Computed values

BaInTeO$_6$ (P312, No. 149), In$_{\mathrm{i}}^{0}$ defect, 27-atom cell, from the pure elements | LDA (remark: doubtful: it includes the strain energy of another functional's geometry) | E$_{form}$ -6.57 eV